crystal	theory	remark	highest optical phonon frequency at Γ [1/cm]
Heusler TaNi₂Al	BEEF-vdW	without LO-TO splitting	292